First-principles data

ordered In0.5Ga0.5Se [R3m, rhombohedral] by SevenNet-l3i5+D3(BJ) (machine-learned potential) -> formation energy from the elements -0.50 eV per atom
PtNbSe2Te2 [P2/m, monoclinic] by r2SCAN+rVV10 (remark: doubtful: it includes the strain energy of another functional's geometry) -> formation energy from the elements -0.42 eV per atom
Ta7WCN5 [Amm2] by SevenNet-l3i5 (machine-learned potential) -> formation energy from the elements -0.76 eV per atom
CsCl-type MgRh by SCAN -> formation energy from the elements -0.54 eV per atom
BiBa2SbS6 [Fm-3m, cubic] by PET-OMat-S (machine-learned potential) -> formation energy from the elements -0.86 eV per atom
CrNb2Si6 [C222, orthorhombic] by MACE-MPA-0 (machine-learned potential) -> formation energy from the elements -0.45 eV per atom
SnSi4C5 [P3m1] by MACE-MPA-0 (machine-learned potential) -> formation energy from the elements 0.02 eV per atom
Cd6Se5Te [P3m1, trigonal] by DFT-r2SCAN -> formation energy from the elements -0.72 eV per atom
Mn2Ca2SrO6 [I4/mmm, tetragonal] by PBE+U -> formation energy from the elements -2.65 eV per atom
NaLaTi2O6 (sodium lanthanum titanate) [I-42m, tetragonal] by DFT (LDA) (remark: doubtful: it includes the strain energy of another functional's geometry) -> formation energy from the elements -3.37 eV per atom
NiFeSr2O5 [Fmm2, orthorhombic] by PBE+U -> formation energy from the elements -2.16 eV per atom
In2CuP [Cmcm] by DFT-PBEsol -> formation energy from the elements 0.02 eV per atom
TaW2SnSe8 [Pmm2] by optB88-vdW (remark: doubtful: it includes the strain energy of another functional's geometry) -> formation energy from the elements -0.36 eV per atom
InNi4Mn [P6_3mc, hexagonal] by DFT-PBE -> formation energy from the elements -0.06 eV per atom
AlB3Sb4 [C2/m] by rVV10 -> formation energy from the elements 0.35 eV per atom
FeBi2LaO6 [R3, rhombohedral] by r2SCAN+rVV10 (remark: doubtful: it includes the strain energy of another functional's geometry) -> formation energy from the elements -1.97 eV per atom